{"formula": "R-3m Ba3Nb2O8(0001) covered by P63/mmc Tb(0001)", "xc": "r2SCAN+rVV10", "shortest distance across [Å]": 2.23, "interface dipole [eV]": 2.61}
{"formula": "F-43m BeS(100) covered by P63/mmc Ti2AlC(0001)", "xc": "r2SCAN+rVV10", "shortest distance across [Å]": 2.29, "interface dipole [eV]": -1.16}
{"formula": "F-43m ZnTe(110) covered by Pm-3m TmMg(110)", "xc": "r2SCAN+rVV10", "shortest distance across [Å]": 2.76, "interface dipole [eV]": -0.324}
{"formula": "P63/mmc BN(0001) covered by P63/mmc Be(0001)", "xc": "r2SCAN+rVV10", "shortest distance across [Å]": 3.50, "interface dipole [eV]": 0.529}
{"formula": "R-3m CaGa2As2(11-20) covered by Fm-3m Ag(110)", "xc": "r2SCAN+rVV10", "shortest distance across [Å]": 2.54, "interface dipole [eV]": 0.541}
{"formula": "P4/nmm CaHCl(001) covered by P213 CoSi(100)", "xc": "r2SCAN+rVV10", "shortest distance across [Å]": 2.47, "interface dipole [eV]": 0.934}
{"formula": "Cmmm Ta5B6(010) covered by P6/mmm SrPd5(10-10)", "xc": "r2SCAN+rVV10", "shortest distance across [Å]": 2.05}
{"formula": "R-3m YOF(0001) covered by P213 RhSi(100), fit 2", "xc": "r2SCAN+rVV10", "shortest distance across [Å]": 2.21, "interface dipole [eV]": 0.778}